Simulation summary

Calculations on gaseous TiCl3(hmds) (name: (bis(trimethylsilyl)amido)trichlorotitanium) with ωB97M-V//ωB97X-D3(BJ) yield a Ti-centred 3d character of the orbital holding the additional electron in the structurally relaxed anion of 78 %, a Cl-centred 3p character of the orbital holding the additional electron in the structurally relaxed anion of 12 %, a contribution from outside the free atoms' occupied shells to the extra electron's orbital in the optimised anion of 7 % and an RMS radius of the excess-electron orbital in the relaxed anion of 1.3 Å.